Relaxed structures from a DFT study of these cases:
- an O vacancy with added F near the interface of SiO2 on Si(001) (model 3)
- an O vacancy near the interface of SiO2 on Si(001) (model 3)

They can include metastable forms and reference structures, such as a clean host or a free molecule. Learned potentials proposed many of the starting structures, and made any amorphous part.

A periodic cell (FH6O68Si133, charge +1), relaxed in r2SCAN:
208
Lattice="10.8886 0 0 0 10.8886 0 0.5359 0.1607 30.0152" pbc="T T T"
O 8.336 2.712 0.25
O 2.831 8.197 0.158
Si 4.389 4.1 0.617
Si 1.68 7.107 0.615
Si 3.946 9.321 0.633
Si 1.296 1.27 0.689
Si 9.158 9.089 0.736
Si 7.262 1.571 0.77
Si 7.463 7.378 0.765
Si 9.449 3.774 0.851
Si 2.828 5.409 1.85
Si 5.592 8.211 1.942
Si 2.839 0.039 1.969
Si 5.676 2.771 2.042
Si 8.331 5.522 1.97
Si 0.104 8.208 1.972
Si 8.316 10.844 2.081
Si 0.063 2.601 2.17
Si 4.238 1.389 3.324
Si 1.499 4.082 3.316
Si 4.233 6.763 3.256
Si 1.465 9.573 3.344
Si 6.984 4.166 3.387
Si 9.726 6.792 3.375
Si 6.858 9.57 3.401
Si 9.641 1.261 3.511
Si 2.864 8.156 4.627
Si 2.871 2.744 4.69
Si 8.301 2.74 4.743
Si 0.175 5.433 4.73
Si 5.568 5.474 4.717
Si 8.295 8.174 4.685
Si 5.547 0.046 4.756
Si 0.155 10.849 4.815
Si 4.188 9.521 6.049
Si 1.514 1.382 6.082
Si 6.929 1.4 6.101
Si 4.224 4.101 6.073
Si 9.688 4.078 6.084
Si 1.533 6.818 6.057
Si 6.942 6.829 6.069
Si 9.642 9.501 6.109
Si 8.309 5.448 7.412
Si 2.876 5.465 7.443
Si 0.145 8.149 7.43
Si 5.573 8.192 7.422
Si 2.851 10.889 7.426
Si 8.298 10.91 7.446
Si 0.149 2.725 7.453
Si 5.581 2.755 7.451
Si 4.207 1.379 8.768
Si 9.665 1.374 8.82
Si 1.514 4.088 8.794
Si 6.961 4.108 8.805
Si 4.237 6.833 8.81
Si 9.674 6.79 8.777
Si 1.486 9.535 8.788
Si 6.919 9.558 8.793
Si 11.034 5.436 10.139
Si 8.299 8.165 10.099
Si 5.548 10.933 10.141
Si 2.878 2.728 10.153
Si 8.311 2.751 10.189
Si 5.608 5.468 10.165
Si 2.86 8.2 10.162
Si 11.034 10.893 10.165
Si 1.533 1.359 11.517
Si 6.872 1.411 11.511
Si 4.246 4.096 11.51
Si 9.71 4.101 11.547
Si 1.511 6.791 11.487
Si 6.974 6.837 11.516
Si 9.64 9.505 11.466
Si 4.188 9.608 11.529
Si 11.002 8.124 12.806
Si 5.583 8.229 12.816
Si 8.233 10.869 12.76
Si 11.103 2.725 12.872
Si 2.891 5.447 12.858
Si 8.348 5.49 12.894
Si 5.549 2.769 12.953
Si 2.851 10.94 12.98
Si 9.614 1.323 14.027
Si 6.98 4.154 14.247
Si 4.216 6.913 14.162
Si 1.427 9.453 14.178
Si 6.865 9.599 14.212
Si 1.614 4.064 14.264
Si 9.727 6.819 14.285
Si 4.191 1.45 14.409
Si 8.386 2.702 15.447
Si 10.876 10.809 15.41
Si 5.692 5.675 15.541
Si 8.37 8.318 15.536
Si 11.144 5.416 15.59
Si 2.81 8.162 15.572
Si 5.594 10.959 15.678
Si 3.09 3.01 15.87
O 1.047 0.978 16.086
Si 10.063 3.7 16.732
Si 6.792 7.272 16.78
Si 7.226 1.306 16.905
Si 4.073 9.613 16.877
Si 1.821 6.528 16.97
Si 9.366 9.898 16.954
Si 4.323 4.607 17.051
Si 0.771 2.061 17.266
O 2.288 2.66 17.318
O 8.293 0.162 17.47
O 3.078 5.623 17.553
H 3.2 10.484 17.721
O 6.626 2.336 18.049
H 9.502 4.103 18.03
O 0.95 7.158 18.199
O 9.95 9.064 18.238
Si 5.484 8.478 18.361
O 11.112 1.223 18.535
Si 5.999 3.751 18.623
O 7.189 4.899 18.823
O 9.32 6.573 18.902
Si 10.508 7.703 18.941
O 6.116 9.756 19.182
O 4.901 7.436 19.479
Si 8.399 5.523 19.74
Si 10.825 1.194 20.13
O 5.41 3.43 20.089
F 9.278 4.323 20.257
O 10.963 8.081 20.442
O 4.78 0.866 20.453
O 9.234 1.093 20.469
Si 5.655 10.409 20.615
O 0.555 2.55 20.705
O 0.622 10.723 20.709
O 7.872 6.31 21.034
Si 4.65 2.371 21.058
O 3.103 2.753 21.116
Si 4.565 7.669 21.069
O 3.05 7.189 21.348
O 1.592 4.91 21.35
O 4.778 9.257 21.358
Si 10.876 9.394 21.393
O 6.98 10.817 21.414
Si 8.543 0.192 21.64
Si 1.659 3.29 21.608
O 9.297 9.65 21.662
O 5.541 6.797 22
Si 2.345 6.032 22.243
Si 6.971 6.156 22.372
O 5.343 2.459 22.515
O 6.888 4.587 22.751
O 0.756 9.134 22.777
O 8.746 0.929 23.05
O 1.316 2.886 23.127
O 3.497 5.23 23.052
O 1.377 6.678 23.354
Si 6.144 3.397 23.568
O 7.569 6.999 23.602
H 1.729 3.341 23.869
Si 0.658 8.004 23.93
O 10.016 7.638 24.215
O 7.151 2.475 24.42
Si 8.096 1.165 24.505
O 5.153 4.085 24.641
Si 3.873 5.059 24.609
Si 8.607 7.196 24.825
O 7.242 10.734 24.935
O 2.604 4.295 25.274
O 4.164 6.494 25.28
O 1.337 8.538 25.277
O 9.315 1.451 25.523
O 8.752 5.77 25.588
O 5.528 8.759 25.708
O 8.086 8.366 25.824
H 2.825 10.525 25.791
Si 6.948 9.517 25.97
O 0.754 2.682 26.182
Si 4.603 7.602 26.385
Si 2.159 9.368 26.399
Si 2.026 3.578 26.606
Si 10.16 2.207 26.665
O 3.285 8.332 26.983
O 9.366 3.57 27.063
Si 9.001 5.152 27.062
O 3.174 2.64 27.238
O 5.363 4.141 27.411
O 5.439 6.81 27.533
O 1.142 9.903 27.546
O 6.937 10.172 27.453
O 1.67 4.752 27.646
O 5.386 1.438 27.731
O 10.222 6.006 27.727
O 10.373 1.127 27.86
O 7.648 5.353 27.913
Si 4.596 2.824 27.977
Si 6.057 5.433 28.123
Si 6.156 0.233 28.5
Si 0.615 5.518 28.592
Si 11.06 10.714 28.558
O 9.949 9.695 29.17
O 1.405 6.734 29.3
H 7.706 7.311 29.348
O 5.096 10.203 29.312
O 7.22 0.934 29.487
O 4.397 3.122 29.563
H 2.345 2.368 29.701
O 10.948 4.451 29.66
O 5.758 5.357 29.721
O 0.984 0.299 29.872

A periodic cell (FH6O68Si133, charge -1), relaxed in r2SCAN:
208
Lattice="10.8886 0 0 0 10.8886 0 0.5359 0.1607 30.0152" pbc="T T T"
O 2.824 8.21 0.145
O 8.324 2.726 0.241
Si 4.39 4.106 0.616
Si 1.675 7.117 0.613
Si 3.941 9.332 0.63
Si 1.296 1.282 0.686
Si 9.162 9.102 0.737
Si 7.257 1.581 0.772
Si 7.462 7.394 0.766
Si 9.436 3.786 0.854
Si 2.824 5.417 1.842
Si 5.586 8.225 1.94
Si 2.834 0.05 1.968
Si 5.671 2.781 2.045
Si 8.324 5.535 1.974
Si 0.103 8.218 1.974
Si 8.312 10.857 2.079
Si 0.051 2.608 2.165
Si 4.229 1.403 3.329
Si 1.489 4.094 3.311
Si 4.224 6.776 3.255
Si 1.459 9.587 3.349
Si 6.974 4.181 3.393
Si 9.719 6.807 3.38
Si 6.85 9.588 3.399
Si 9.631 1.275 3.516
Si 2.857 8.17 4.632
Si 2.86 2.761 4.691
Si 8.292 2.756 4.749
Si 0.169 5.447 4.731
Si 5.556 5.49 4.72
Si 8.286 8.194 4.686
Si 5.541 0.061 4.76
Si 0.145 10.865 4.818
Si 1.502 1.402 6.086
Si 6.918 1.417 6.11
Si 4.21 4.119 6.08
Si 9.679 4.098 6.09
Si 1.523 6.833 6.064
Si 6.927 6.854 6.068
Si 4.179 9.539 6.055
Si 9.631 9.519 6.116
Si 8.294 5.476 7.405
Si 0.133 8.167 7.436
Si 5.563 8.212 7.432
Si 2.84 10.91 7.427
Si 8.288 0.04 7.457
Si 0.139 2.745 7.46
Si 5.567 2.775 7.457
Si 2.866 5.484 7.454
Si 4.194 1.397 8.775
Si 9.654 1.398 8.832
Si 1.501 4.108 8.809
Si 6.949 4.141 8.799
Si 9.656 6.809 8.781
Si 4.226 6.853 8.825
Si 1.476 9.556 8.793
Si 6.907 9.578 8.809
Si 11.01 5.455 10.146
Si 8.288 8.181 10.115
Si 5.535 0.071 10.152
Si 2.868 2.747 10.167
Si 8.297 2.793 10.183
Si 5.602 5.489 10.178
Si 2.844 8.224 10.17
Si 11.024 10.912 10.174
Si 1.52 1.379 11.535
Si 6.862 1.468 11.499
Si 4.233 4.119 11.525
Si 1.48 6.813 11.486
Si 6.965 6.854 11.542
Si 9.627 9.534 11.477
Si 4.181 9.623 11.539
Si 9.69 4.126 11.573
Si 8.202 10.916 12.731
Si 2.873 5.488 12.848
Si 10.973 8.136 12.822
Si 5.567 8.254 12.826
Si 11.085 2.741 12.895
Si 8.338 5.507 12.94
Si 5.552 2.808 12.974
Si 2.842 10.954 12.99
Si 9.59 1.324 14.043
Si 4.241 6.882 14.168
Si 1.426 9.448 14.184
Si 6.902 9.62 14.185
Si 1.611 4.095 14.268
Si 6.947 4.201 14.317
Si 9.688 6.875 14.342
Si 4.205 1.458 14.414
Si 10.85 10.779 15.417
Si 8.365 2.709 15.474
Si 11.13 5.438 15.607
Si 5.748 5.809 15.596
Si 2.839 8.166 15.552
Si 8.234 8.309 15.558
Si 5.594 10.932 15.667
Si 3.117 3.038 15.861
O 1.027 0.97 16.061
Si 10.066 3.698 16.741
Si 7.221 1.263 16.917
Si 4.08 9.6 16.905
Si 9.33 9.826 16.934
Si 4.388 4.634 17.014
Si 1.861 6.532 16.956
Si 7.056 7.046 17.06
Si 0.781 2.059 17.234
O 2.3 2.652 17.289
O 8.315 0.142 17.48
O 3.101 5.604 17.539
H 3.147 10.524 17.625
O 6.602 2.25 18.095
H 9.534 4.062 18.065
O 1.024 7.179 18.205
O 9.923 8.98 18.229
Si 5.555 8.422 18.258
O 11.159 1.221 18.528
Si 6.009 3.691 18.648
Si 10.558 7.659 18.944
O 9.495 6.432 19.025
O 7.269 4.678 19.052
O 6.153 9.709 19.158
O 4.885 7.43 19.421
Si 8.485 5.439 19.819
Si 10.844 1.189 20.106
O 5.253 3.377 20.053
O 9.252 1.081 20.444
F 9.371 4.286 20.44
O 11.023 8.095 20.439
O 4.762 0.799 20.464
Si 5.677 10.356 20.565
O 0.559 2.537 20.714
O 0.644 10.736 20.724
Si 4.589 7.64 20.996
Si 4.624 2.297 21.069
O 7.949 6.303 21.079
O 3.079 2.63 21.303
O 1.647 4.878 21.314
O 3.069 7.181 21.332
O 4.826 9.211 21.355
Si 10.898 9.397 21.38
O 6.99 10.806 21.383
Si 8.549 0.178 21.6
Si 1.637 3.27 21.64
O 9.317 9.644 21.653
O 5.547 6.741 21.937
Si 2.364 6.022 22.203
Si 6.978 6.143 22.35
O 5.407 2.411 22.492
O 6.9 4.578 22.765
O 0.752 9.138 22.791
O 8.742 0.919 23.021
O 3.501 5.23 23.05
O 1.181 2.976 23.161
O 1.366 6.655 23.306
Si 6.158 3.372 23.547
O 7.513 6.996 23.619
H 1.641 3.406 23.888
Si 0.644 7.97 23.897
O 9.999 7.6 24.177
O 7.17 2.472 24.428
Si 8.114 1.162 24.476
O 5.14 4.035 24.621
Si 3.89 5.045 24.592
Si 8.589 7.185 24.803
O 7.265 10.734 24.937
O 2.61 4.319 25.287
O 4.213 6.474 25.271
O 1.308 8.462 25.277
O 9.344 1.446 25.49
O 8.739 5.762 25.579
O 5.543 8.764 25.712
H 2.786 10.474 25.723
O 8.101 8.361 25.819
Si 6.967 9.516 25.966
O 0.768 2.691 26.186
Si 4.622 7.593 26.37
Si 2.14 9.323 26.365
Si 10.171 2.202 26.642
Si 2.041 3.586 26.608
O 9.367 3.56 27.046
Si 9.007 5.145 27.046
O 3.289 8.313 26.953
O 3.192 2.642 27.227
O 5.382 4.144 27.403
O 5.456 6.813 27.531
O 1.141 9.882 27.52
O 6.95 10.17 27.453
O 5.399 1.438 27.719
O 1.687 4.743 27.669
O 10.239 5.996 27.696
O 10.38 1.115 27.834
O 7.665 5.349 27.916
Si 4.613 2.826 27.969
Si 6.072 5.435 28.121
Si 6.164 0.233 28.496
Si 11.073 10.708 28.538
Si 0.618 5.52 28.59
O 9.963 9.702 29.167
O 1.397 6.745 29.293
H 7.708 7.329 29.347
O 5.096 10.208 29.302
O 7.22 0.94 29.484
O 4.412 3.126 29.552
H 2.348 2.396 29.713
O 10.93 4.465 29.656
O 5.765 5.359 29.715
O 1.018 0.31 29.831

A periodic cell (FH6O68Si133, charge +1), relaxed in HSE06:
208
Lattice="10.8886 0 0 0 10.8886 0 0.5359 0.1607 30.0152" pbc="T T T"
O 2.825 8.182 0.178
O 8.323 2.703 0.274
Si 4.41 4.113 0.641
Si 1.671 7.092 0.624
Si 3.942 9.305 0.646
Si 1.296 1.275 0.73
Si 7.254 1.558 0.788
Si 7.468 7.374 0.799
Si 9.155 9.098 0.766
Si 9.438 3.77 0.853
Si 2.836 5.411 1.867
Si 2.832 0.02 1.986
Si 8.332 5.513 1.993
Si 0.102 8.199 1.984
Si 5.588 8.204 1.962
Si 5.678 2.766 2.063
Si 8.307 10.841 2.11
Si 0.055 2.612 2.187
Si 4.231 1.38 3.335
Si 1.5 4.082 3.33
Si 4.232 6.76 3.279
Si 6.986 4.157 3.41
Si 9.725 6.785 3.391
Si 1.462 9.558 3.362
Si 6.85 9.562 3.42
Si 9.639 1.263 3.528
Si 2.861 8.147 4.645
Si 2.863 2.733 4.697
Si 0.174 5.427 4.743
Si 5.566 5.464 4.732
Si 8.287 8.163 4.695
Si 5.538 0.039 4.769
Si 8.298 2.733 4.763
Si 0.151 10.842 4.824
Si 1.51 1.372 6.094
Si 6.921 1.388 6.111
Si 4.215 4.089 6.079
Si 9.688 4.072 6.099
Si 1.528 6.809 6.07
Si 6.938 6.82 6.085
Si 4.182 9.514 6.065
Si 9.636 9.49 6.113
Si 8.306 5.438 7.425
Si 2.869 5.452 7.445
Si 0.136 8.139 7.432
Si 5.565 8.182 7.434
Si 2.845 10.879 7.439
Si 8.29 10.894 7.448
Si 0.144 2.713 7.462
Si 5.568 2.742 7.452
Si 4.206 1.366 8.779
Si 9.656 1.356 8.82
Si 1.511 4.079 8.8
Si 6.948 4.09 8.801
Si 4.224 6.816 8.815
Si 9.674 6.781 8.788
Si 1.476 9.519 8.792
Si 6.916 9.546 8.802
Si 11.032 5.423 10.147
Si 8.292 8.149 10.106
Si 5.55 10.924 10.148
Si 2.875 2.722 10.155
Si 8.29 2.727 10.177
Si 5.6 5.451 10.159
Si 2.841 8.178 10.163
Si 11.018 10.871 10.163
Si 1.519 1.349 11.495
Si 6.882 1.393 11.533
Si 4.248 4.085 11.517
Si 9.676 4.085 11.523
Si 1.502 6.773 11.51
Si 6.964 6.809 11.513
Si 9.626 9.492 11.477
Si 4.19 9.577 11.508
Si 11.05 2.698 12.828
Si 10.96 8.093 12.818
Si 5.582 8.21 12.797
Si 8.217 10.836 12.793
Si 2.911 5.442 12.874
Si 8.329 5.455 12.894
Si 2.847 10.916 12.922
Si 5.564 2.773 12.963
Si 9.606 1.305 14.047
Si 1.43 9.443 14.116
Si 1.541 4.053 14.191
Si 4.277 6.886 14.194
Si 6.886 9.515 14.231
Si 4.213 1.39 14.344
Si 6.985 4.148 14.31
Si 9.658 6.794 14.308
Si 10.89 10.764 15.378
Si 8.395 2.676 15.504
Si 2.816 8.183 15.504
Si 11.094 5.391 15.56
Si 5.83 5.78 15.629
Si 8.26 8.197 15.624
Si 5.578 10.884 15.648
Si 2.993 2.912 15.701
O 1.056 0.895 16.115
Si 4.129 4.689 16.618
Si 10.111 3.657 16.767
Si 7.27 1.138 16.863
Si 1.765 6.581 16.857
Si 4 9.633 16.881
Si 9.402 9.762 16.884
O 2.346 2.617 17.229
Si 0.82 2.025 17.252
Si 6.912 7.164 17.263
O 3.018 5.61 17.362
O 8.343 10.915 17.415
H 3.09 10.574 17.59
F 5.014 3.99 18.096
H 9.687 4.056 18.121
O 6.699 2.011 18.153
O 1.066 7.19 18.188
O 9.996 8.989 18.199
Si 5.359 8.549 18.391
O 11.197 1.261 18.575
Si 6.379 3.363 18.912
O 7.506 4.485 18.863
Si 10.62 7.686 18.942
O 9.551 6.452 18.951
Si 7.979 6.058 19.134
O 5.976 9.825 19.236
O 4.77 7.518 19.531
Si 10.895 1.253 20.16
O 5.727 3.162 20.326
O 11.052 8.144 20.423
O 9.303 1.18 20.505
O 4.659 0.793 20.725
O 0.618 2.621 20.724
O 7.71 6.286 20.721
Si 5.642 10.4 20.72
O 0.68 10.788 20.751
O 3.202 2.933 21.03
Si 4.56 7.669 21.141
Si 4.662 2.324 21.236
O 1.581 4.967 21.434
Si 10.924 9.44 21.385
O 7.025 10.898 21.358
O 3.043 7.247 21.478
O 4.902 9.208 21.531
Si 8.584 0.236 21.629
Si 1.742 3.351 21.613
O 9.337 9.696 21.606
O 5.534 6.703 21.977
Si 7.013 6.101 22.186
Si 2.332 6.078 22.342
O 6.953 4.537 22.619
O 5.22 2.501 22.732
O 0.768 9.169 22.782
O 8.748 0.921 23.067
O 1.504 2.829 23.111
O 3.475 5.251 23.127
O 1.355 6.718 23.441
O 7.741 6.929 23.363
Si 6.195 3.476 23.595
H 1.925 3.255 23.864
Si 0.664 8.079 23.968
O 10.024 7.744 24.266
O 7.207 2.538 24.418
Si 8.094 1.188 24.514
O 5.315 4.31 24.658
Si 3.914 5.103 24.667
Si 8.594 7.206 24.716
O 7.185 10.793 24.94
O 2.726 4.209 25.321
O 4.073 6.551 25.339
O 1.36 8.65 25.283
O 9.32 1.441 25.528
O 8.742 5.81 25.532
O 7.948 8.356 25.661
O 5.438 8.814 25.743
Si 6.88 9.544 25.94
H 2.85 10.598 25.891
O 0.762 2.679 26.181
Si 4.545 7.643 26.44
Si 2.151 9.437 26.452
Si 2.037 3.558 26.633
Si 10.158 2.226 26.658
O 9.361 3.603 26.996
Si 8.983 5.183 27.008
O 3.239 8.374 27.054
O 3.139 2.618 27.336
O 5.32 4.136 27.432
O 6.926 10.171 27.437
O 5.397 6.816 27.549
O 1.635 4.764 27.615
O 1.101 9.952 27.57
O 10.198 6.015 27.708
O 5.378 1.434 27.768
O 7.614 5.368 27.837
O 10.347 1.169 27.875
Si 4.583 2.813 28.028
Si 6.033 5.435 28.114
Si 6.158 0.218 28.514
Si 0.586 5.515 28.581
Si 11.026 10.759 28.586
O 9.929 9.733 29.206
O 1.389 6.706 29.317
O 5.111 10.179 29.328
H 7.721 7.287 29.384
O 7.22 0.914 29.504
O 4.412 3.122 29.608
O 10.907 4.446 29.638
O 5.778 5.347 29.718
H 2.384 2.373 29.767
O 0.957 0.348 29.889

A periodic cell (FH6O68Si133, charge +1), relaxed in HSE06:
208
Lattice="10.8886 0 0 0 10.8886 0 0.5359 0.1607 30.0152" pbc="T T T"
O 2.836 8.186 0.189
O 8.33 2.711 0.283
Si 4.397 4.105 0.635
Si 1.686 7.096 0.64
Si 1.299 1.26 0.713
Si 3.948 9.311 0.661
Si 7.259 1.566 0.793
Si 7.474 7.375 0.8
Si 9.168 9.09 0.76
Si 9.447 3.767 0.878
Si 2.84 5.407 1.874
Si 2.832 0.022 1.993
Si 8.334 5.516 1.998
Si 0.108 8.199 1.99
Si 5.596 8.205 1.966
Si 5.672 2.766 2.059
Si 8.316 10.839 2.1
Si 0.065 2.593 2.189
Si 4.233 1.382 3.338
Si 1.503 4.077 3.329
Si 4.237 6.76 3.278
Si 6.98 4.16 3.404
Si 9.729 6.788 3.394
Si 1.463 9.562 3.367
Si 6.859 9.567 3.417
Si 9.641 1.255 3.528
Si 2.865 8.149 4.642
Si 2.87 2.738 4.701
Si 0.179 5.427 4.74
Si 5.569 5.468 4.731
Si 8.295 8.17 4.694
Si 5.545 0.043 4.766
Si 8.299 2.735 4.752
Si 0.153 10.843 4.828
Si 1.512 1.378 6.09
Si 6.927 1.396 6.107
Si 4.222 4.096 6.082
Si 9.688 4.074 6.088
Si 1.533 6.812 6.067
Si 6.942 6.825 6.076
Si 4.187 9.518 6.056
Si 9.639 9.496 6.117
Si 8.309 5.443 7.412
Si 2.875 5.46 7.446
Si 0.143 8.145 7.43
Si 5.572 8.188 7.423
Si 2.85 10.885 7.428
Si 8.295 10.906 7.446
Si 0.146 2.721 7.453
Si 5.579 2.751 7.452
Si 4.207 1.375 8.765
Si 9.662 1.37 8.817
Si 1.512 4.084 8.792
Si 6.96 4.103 8.801
Si 4.235 6.83 8.808
Si 9.672 6.786 8.773
Si 1.483 9.53 8.785
Si 6.916 9.556 8.791
Si 2.876 2.725 10.143
Si 11.031 5.434 10.13
Si 8.296 8.162 10.088
Si 5.545 10.929 10.134
Si 8.308 2.745 10.181
Si 5.607 5.465 10.154
Si 2.856 8.197 10.154
Si 11.03 10.889 10.156
Si 1.531 1.355 11.501
Si 6.871 1.404 11.504
Si 4.246 4.093 11.495
Si 9.706 4.098 11.531
Si 1.508 6.787 11.476
Si 6.969 6.836 11.501
Si 9.637 9.5 11.453
Si 4.183 9.606 11.517
Si 8.232 10.861 12.748
Si 11.1 2.724 12.846
Si 2.89 5.443 12.838
Si 11 8.125 12.79
Si 5.575 8.226 12.795
Si 5.543 2.764 12.936
Si 8.342 5.487 12.87
Si 2.845 10.937 12.961
Si 9.617 1.322 14.003
Si 4.209 6.912 14.142
Si 1.611 4.058 14.234
Si 6.978 4.151 14.22
Si 1.423 9.454 14.162
Si 6.853 9.59 14.194
Si 9.723 6.81 14.257
Si 4.184 1.445 14.387
Si 8.386 2.7 15.411
Si 10.87 10.81 15.39
Si 5.676 5.66 15.509
Si 8.367 8.308 15.506
Si 11.145 5.412 15.55
Si 2.803 8.161 15.55
Si 5.586 10.956 15.656
Si 3.078 3.006 15.84
O 1.033 0.958 16.1
Si 10.062 3.701 16.686
Si 6.745 7.299 16.728
Si 7.222 1.307 16.869
Si 1.811 6.522 16.94
Si 4.057 9.619 16.857
Si 9.351 9.894 16.917
Si 4.309 4.6 17.026
Si 0.763 2.069 17.25
O 2.28 2.662 17.286
O 8.282 0.158 17.43
O 3.07 5.62 17.519
H 3.18 10.498 17.684
O 6.624 2.351 17.998
H 9.492 4.131 17.969
O 0.926 7.143 18.162
O 9.942 9.056 18.19
Si 5.452 8.498 18.355
O 11.102 1.279 18.542
Si 5.996 3.752 18.592
O 7.174 4.915 18.793
O 9.297 6.587 18.882
Si 10.496 7.705 18.907
O 6.093 9.768 19.169
O 4.901 7.449 19.476
Si 8.392 5.519 19.713
Si 10.83 1.22 20.136
O 5.42 3.413 20.056
F 9.278 4.312 20.189
O 10.961 8.1 20.397
O 4.771 0.864 20.461
O 9.245 1.123 20.491
Si 5.654 10.415 20.61
O 0.571 2.558 20.734
O 0.621 10.735 20.68
Si 4.658 2.377 21.044
O 7.888 6.275 21.029
O 3.119 2.78 21.103
Si 4.585 7.671 21.071
O 1.598 4.916 21.389
O 3.076 7.183 21.358
O 4.796 9.257 21.362
Si 10.874 9.405 21.356
O 6.989 10.829 21.385
Si 8.547 0.198 21.635
Si 1.681 3.297 21.626
O 9.298 9.657 21.624
O 5.575 6.808 21.991
Si 2.357 6.046 22.265
Si 6.996 6.154 22.373
O 5.354 2.477 22.496
O 0.747 9.144 22.74
O 6.891 4.596 22.773
O 8.735 0.895 23.064
O 1.369 2.867 23.14
O 3.502 5.25 23.082
O 1.388 6.713 23.359
Si 6.143 3.398 23.567
O 7.616 6.999 23.589
H 1.764 3.33 23.885
Si 0.671 8.045 23.921
O 10.039 7.677 24.243
O 7.147 2.467 24.407
Si 8.089 1.16 24.513
O 5.146 4.069 24.644
Si 3.876 5.052 24.633
Si 8.628 7.215 24.83
O 7.228 10.743 24.962
O 1.37 8.616 25.237
O 2.606 4.289 25.293
O 4.178 6.479 25.31
O 9.309 1.462 25.52
O 8.784 5.795 25.598
O 5.526 8.752 25.737
O 8.079 8.377 25.819
H 2.86 10.562 25.855
Si 6.939 9.52 25.99
O 0.756 2.673 26.195
Si 4.598 7.596 26.409
Si 2.169 9.393 26.409
Si 2.022 3.573 26.622
Si 10.157 2.207 26.666
O 3.271 8.327 26.982
O 9.372 3.578 27.056
Si 9.008 5.16 27.068
O 3.172 2.646 27.261
O 5.367 4.133 27.43
O 1.129 9.901 27.546
O 6.923 10.173 27.472
O 5.422 6.802 27.562
O 1.651 4.742 27.657
O 5.372 1.435 27.77
O 10.219 6.001 27.761
O 10.36 1.117 27.853
O 7.643 5.359 27.896
Si 4.592 2.825 28.003
Si 6.057 5.428 28.136
Si 6.151 0.231 28.529
Si 0.612 5.506 28.619
Si 11.056 10.716 28.562
O 9.959 9.699 29.197
O 1.415 6.708 29.331
O 5.103 10.198 29.348
H 7.72 7.295 29.386
O 7.216 0.933 29.51
O 4.387 3.139 29.581
O 10.943 4.445 29.688
O 5.777 5.345 29.734
H 2.383 2.365 29.754
O 0.99 0.319 29.86
